Calculations on CuLaSe in No. 129 with PET-MAD-S 1.6 (machine-learned potential) (remark: without LO-TO splitting) yield a maximum zone-center phonon frequency (no LO-TO splitting) of 215 cm⁻¹.
With optB86b-vdW, we obtain for InMgTiCl6 in P312 (remark: doubtful: it includes the strain energy of another functional's geometry) an E_form of -1.70 eV atom⁻¹.
With PET-MAD-S 1.6 (machine-learned potential), we obtain for ScInSi2O7 in Imma a volume of 9.3 A^3/atom.
Calculations on Pb2GeSe4 in No. 11 with HSE06 yield an average Pb-site bond length (11 nearest neighbors) of 3.469 Å.
With HSE06, we obtain for Mo4Al2Nb3 in No. 164 ([1-100] axis strained by -4.5%, remaining dimensions unchanged) a ΔE vs. the undeformed cell of 32.77 meV/atom and a longitudinal stress in uniaxial tension (+) or compression (−) of -15.42 GPa.
Calculations on TiTaSi3C5 in No. 8 ([001] axis strained uniaxially by +1%) with r2SCAN yield a N(E) within ~0.2 eV of E_F of 0.158 states/eV per atom, a ΔE vs. the undeformed cell of 1.272 meV/atom and a longitudinal stress in uniaxial tension (+) or compression (−) of 3.644 GPa.
Calculations on GeSi4C in No. 44 with PET-OMat-S (machine-learned potential) yield a VRH shear modulus G of 70.79 GPa, a Young's modulus E in the Hill approximation of 172.7 GPa, a VRH Poisson's ratio of 0.220, a Vickers hardness H_V from an empirical formula of 10.69 GPa, a polycrystalline longitudinal sound velocity of 7.876 km/s and a transverse acoustic velocity v_T in polycrystalline form of 4.719 km/s.
With GFN1-xTB (tight binding), we obtain for Ag7Au in C2/m a bulk elastic modulus of 110 GPa.